Simulation summary

crystal & symmetry & system & method & result \\
\hline
Ir2Si & Fm-3m, #225 & (111)-oriented surface, 12.9 Å film & r2SCAN+SOC & density of states within about 0.2 eV of the Fermi level 0.800 states/eV per atom \\
Nb2WMoC4 & P3m1 & - & PET-OMat-S (machine-learned potential) & shear modulus (Hill average) 166.6 GPa; Young's modulus (Hill average) 423.9 GPa; elastic constant C11 532.4 GPa; elastic constant C12 190.9 GPa; elastic constant C13 161.5 GPa; elastic constant C33 719.6 GPa \\
SrCaS2O8 & P-3m1, #164 & F-for-O substitution (F_{O}) (1-fold site), 1 in 24 & r2SCAN+D3(BJ)-ATM & substitution energy 1.4 eV \\
TaCrAlC & P-6m2 & - & r²SCAN & density of states within about 0.2 eV of the Fermi level 0.390 states/eV per atom; spin polarisation near the Fermi level 25.57 %; largest spin moment on one atom 1.878 μB \\